First-principles data

- second intermediate in the aqueous cleavage of the Si-O bond of Si(OH)3-OGa(OH)2(H2O) (a cluster model of a silicate of Ga) by HF, 3 further explicit waters, etchant at 1 mol/L, associative path; at this point: adduct: ωB97M-V/SMD//B3LYP-D4 Wiberg bond index (WBI) for the Si-O bond to the departing group 0.45, IAO-derived charge of the silicon center 1.93 e, IAO atomic charge on the departing O atom -0.84 e, WBI(Si–F, new bond) 0.50
- second transition state in the aqueous cleavage of the Si-O bond of Si(NH2)(OH)2-OSiH3 (a cluster model of silicon oxynitride) by HF with H3O⁺, 3 further explicit waters, etchant at 1 mol/L, its parts already together, associative path; at this point: Si-O breaks and H transfer: ωB97M-V/SMD//B3LYP-D4 Wiberg bond index (WBI) for the Si-O bond to the departing group 0.20, IAO-derived charge of the silicon center 1.94 e, IAO atomic charge on the departing O atom -0.87 e
- second transition state in the aqueous cleavage of the Si-O bond of Si(OPO(OH)2)(OSiH3)2-OSiH3 (a cluster model of SiO2) by HF with H3O⁺, 3 further explicit waters, etchant at 1 mol/L, its parts already together, associative path; at this point: H transfer: ωB97M-V/SMD//B3LYP-D4 Wiberg bond index (WBI) for the Si-O bond to the departing group 0.45, IAO-derived charge of the silicon center 1.92 e, IAO atomic charge on the departing O atom -0.90 e
- the first transition state in the aqueous cleavage of the Si-O bond of Si(OH)3-OAl(OH)2(H2O) (a cluster model of a silicate of Al) by HF with H3O⁺, 3 further explicit waters, etchant at 1 mol/L, its parts already together, associative path; at this point: Si-F forms: ωB97M-V/SMD//B3LYP-D4 Wiberg bond index (WBI) for the Si-O bond to the departing group 0.78, IAO-derived charge of the silicon center 1.91 e, IAO atomic charge on the departing O atom -1.07 e, Wiberg index of the developing Si···F bond 0.23
- the second transition state in the aqueous cleavage of the Si-O bond of Si(CH3)3-OSi(OH)3 (a cluster model of a silylated oxide or low-k film) by OH⁻ with N(CH3)4⁺, 3 further explicit waters, etchant at 1 mol/L, its parts already together, associative path; at this point: Si-O breaks: ωB97M-V/SMD//B3LYP-D4 Wiberg bond index (WBI) for the Si-O bond to the departing group 0.18, IAO-derived charge of the silicon center 1.53 e, IAO atomic charge on the departing O atom -1.06 e
- first transition state for cleavage of the Si–O bond in the SiO$_{2}$ cluster model Si(OH)$_{2}$F-OSiH$_{3}$ by H$_{2}$F$_{3}$⁻ in aqueous solution, 3 further explicit waters, etchant at 1 mol/L, associative path; at this point: Si-F forms: ωB97M-V/SMD//B3LYP-D4 Wiberg bond index (WBI) for the Si-O bond to the departing group 0.72, IAO-derived charge of the silicon center 1.96 e, IAO atomic charge on the departing O atom -1.02 e, Wiberg index of the developing Si···F bond 0.18
- first transition state for cleavage of the Si–O bond in the SiO$_{2}$ cluster model Si(OH)F$_{2}$-OSiH$_{3}$ by HF$_{2}$⁻ in aqueous solution, 4 further explicit waters, etchant at 1 mol/L, associative path; at this point: Si-F forms and 2 H transfers: ωB97M-V/SMD//B3LYP-D4 Wiberg bond index (WBI) for the Si-O bond to the departing group 0.75, IAO-derived charge of the silicon center 2.02 e, IAO atomic charge on the departing O atom -1.02 e, Wiberg index of the developing Si···F bond 0.12
- the third intermediate in the aqueous cleavage of the Si-O bond of Si(OSiH3)F2-OSiH3 (a cluster model of SiO2) by H3PO4 with H3O⁺, 3 further explicit waters, etchant at 1 mol/L, its parts already together, associative path; at this point: adduct: ωB97M-V/SMD//B3LYP-D4 Wiberg bond index (WBI) for the Si-O bond to the departing group 0.39, IAO-derived charge of the silicon center 1.99 e, IAO atomic charge on the departing O atom -0.83 e
- first transition state in the aqueous cleavage of the Si-O bond of Si(OH)2F-OSiH3 (a cluster model of SiO2) by acid hydrolysis with H3O⁺, 3 further explicit waters, etchant at 1 mol/L, associative path; at this point: Si-O forms: ωB97M-V/SMD//B3LYP-D4 Wiberg bond index (WBI) for the Si-O bond to the departing group 0.72, IAO-derived charge of the silicon center 1.97 e, IAO atomic charge on the departing O atom -1.02 e, Wiberg index of the developing Si···O bond 0.22
- third transition state in the aqueous cleavage of the Si-O bond of Si(CH=CH2)(OH)2-OSiH3 (a cluster model of a low-k film or a silane's monolayer) by HF, 3 further explicit waters, etchant at 1 mol/L, associative path; at this point: Si-O breaks: ωB97M-V/SMD//B3LYP-D4 Wiberg bond index (WBI) for the Si-O bond to the departing group 0.23, IAO-derived charge of the silicon center 1.83 e, IAO atomic charge on the departing O atom -0.87 e
- third transition state in the aqueous cleavage of the Si-O bond of Si(OH)2F-OSi(OH)3 (a cluster model of SiO2) by HF with acetic acid, 3 further explicit waters, etchant at 1 mol/L, its parts already together, associative path; at this point: Si-O breaks: ωB97M-V/SMD//B3LYP-D4 Wiberg bond index (WBI) for the Si-O bond to the departing group 0.23, IAO-derived charge of the silicon center 2.00 e, IAO atomic charge on the departing O atom -0.86 e
- third transition state in the aqueous cleavage of the Si-O bond of Si(OPO(OH)2)(OSiH3)2-OSiH3 (a cluster model of SiO2) by HF2⁻, 3 further explicit waters, etchant at 1 mol/L, associative path; at this point: Si-O breaks: ωB97M-V/SMD//B3LYP-D4 Wiberg bond index (WBI) for the Si-O bond to the departing group 0.22, IAO-derived charge of the silicon center 1.95 e, IAO atomic charge on the departing O atom -0.87 e
- second transition state in the aqueous cleavage of the Si-O bond of SiF2-O in the ring SiF2O(SiH2O)3 (a cluster model of SiO2) by OH⁻, 3 further explicit waters, etchant at 1 mol/L, associative path; at this point: Si-O breaks: ωB97M-V/SMD//B3LYP-D4 Wiberg bond index (WBI) for the Si-O bond to the departing group 0.14, IAO-derived charge of the silicon center 2.01 e, IAO atomic charge on the departing O atom -1.04 e
- second transition state in the aqueous cleavage of the Si-O bond of Si(OH)3-OH by NH3, 3 further explicit waters, etchant at 1 mol/L, associative path; at this point: 2 H transfers: ωB97M-V/SMD//B3LYP-D4 Wiberg bond index (WBI) for the Si-O bond to the departing group 0.46, IAO-derived charge of the silicon center 1.86 e, IAO atomic charge on the departing O atom -0.75 e
- the third transition state in the aqueous cleavage of the Si-O bond of Si(OSiH3)2F-OSiH3 (a cluster model of SiO2) by H3PO4, 3 further explicit waters, etchant at 1 mol/L, associative path; at this point: Si-O breaks: ωB97M-V/SMD//B3LYP-D4 Wiberg bond index (WBI) for the Si-O bond to the departing group 0.21, IAO-derived charge of the silicon center 1.96 e, IAO atomic charge on the departing O atom -0.86 e
- intermediate in the aqueous cleavage of the Si-O bond of Si(OH)3-OGe(OH)3 (a cluster model of SiGe's oxide) by OH⁻, 3 further explicit waters, etchant at 1 mol/L, associative path; at this point: adduct: ωB97M-V/SMD//B3LYP-D4 Wiberg bond index (WBI) for the Si-O bond to the departing group 0.50, IAO-derived charge of the silicon center 1.86 e, IAO atomic charge on the departing O atom -0.96 e